First-principles data

With vdW-DF2, we obtain for the (100) face of umangite (Cu3Se2) (12.5 Å slab) a work function of 5.60 eV.
With PET-OMat-S (machine-learned potential), we obtain for trigonal nickel cobalt germanide (NiCo2Ge2) (P3m1, #156) an energy of formation of -0.16 eV/atom.
Calculations on a (001)-oriented Ni surface (21.1 Å slab) with LDA yield a net moment of 0.62 μB/atom.
Calculations on a neutral Bi_S center (next to 3 Bi, 2 In and 1 Sb) in a sheet of Bi2InSbS2Te4 (supercell size: 20 atoms) with LDA (remark: doubtful) yield a net spin moment of the cell of 0.010 μB and a largest spin moment on one atom of 0.001 μB.
Calculations on a neutral B_i center in cristobalite-type BPO4 (supercell size: 30 atoms) with SCAN yield a computed widest gap near the Fermi level of 2.585 eV and a computed gap between filled and empty levels of 1.224 eV.
Calculations on a neutral O interstitial in Si2GeO6 (C2) (36-atom cell, from the pure elements) with RPBE (remark: doubtful: it includes the strain energy of another functional's geometry) yield a defect formation energy of 2.25 eV.
Calculations on a neutral V_Ga center in CuAu-I ordered InGaAs2 (vs. pure elements, 32 atoms/cell) with MACE-MPA-0 (machine-learned potential) yield a defect formation energy of 1.97 eV.
With PBE, we obtain for a (010)-oriented monoclinic Cd2HgS2Se surface (Cm, #8) (6.2 Å slab) an electron affinity of 4.06 eV.
With PBEsol, we obtain for Al2Sc3N5 (Immm) a volume of 10.1 Å³/atom.
With r2SCAN, we obtain for β-Li2SO4 (P2_1/c, #14) a mean electron mass of 0.63 m_e.
Calculations on a (001)-oriented rutile GeO2 surface (P4_2/mnm, #136) (7.3 Å slab) with PBEsol yield an ionization energy of 7.08 eV.
Calculations on a nanosheet of trigonal WSTe (P-3m1, #164) (3L) with LDA (remark: doubtful) yield an electron affinity of 4.94 eV.